Simulation summary

We ran r2SCAN on PtYbP (P-6m2) and found that its net magnetization is 0.00 μ_B/atom.
When In3Sc10Sb3 (P-62m) is calculated with r2SCAN, the net magnetization is 0.08 μ_B/atom.
When YCeN2 (R-3m) is calculated with r2SCAN, the net magnetization is 0.00 μ_B/atom.
When PaLa2K3S6 (C2/m) is calculated with r2SCAN+rVV10, the net magnetization is 0.00 μ_B/atom.
We ran r2SCAN on MnTi2Si2 (Immm) and found that its net magnetization is 0.00 μ_B/atom.
We ran r2SCAN on AcON (C2/m) and found that its net magnetization is 0.00 μ_B/atom.
We ran r2SCAN+U on SrFe2(PO4)2 (P21/c) and found that its net magnetization is 0.00 μ_B/atom.
We ran r2SCAN+rVV10 on CeLaSiCl2 (P3m1) and found that its net magnetization is 0.00 μ_B/atom.